Zr2SiSb3 in #11 by DFT-r2SCAN -> net magnetization 0.0 μB per atom
InAlS3 in P61 by DFT-r2SCAN -> net magnetization 0.0 μB per atom